Computed values

At the r²SCAN level, a (0001) slab of Zr6ON in No. 163 shows a work function φ of 4.08 eV.